First-principles data

At the r2SCAN level, the point defect Ru_Ni in NiAl (Pm-3m, no. 221) (CsCl-type, supercell with 108 lattice sites) (remark: not checked against measurements) shows a site preference energy (by which it's more stable than Ru on Al's site, with the chemical potentials of the host's elements equally far below the pure elements') of 2.31 eV.